Computed values

[MACE-MPA-0 (machine-learned potential)] Pb7CaZr8O24 in Pm-3m: lowest optical phonon frequency at Γ (imaginary shown as negative) = -188.2 1/cm
[GGA-PBEsol] anti-CdI2-type Ti2O in P-3m1, -3% biaxial strain in the (0001) plane: near-Fermi-level density of states (DOS, window half-width ≈ 0.2 eV) = 0.378 states/eV per atom
[GGA-PBE] CoCuAl in P3m1, on the lattice of CoAgAl: theoretical Eg = 0.0 eV
[r²SCAN] Mn6FeNi in Pm-3 (remark: doubtful: the average over energy may be far from the value at the Fermi level itself, and can even change the other way): near-Fermi-level density of states (DOS, window half-width ≈ 0.2 eV) = 1.282 states/eV per atom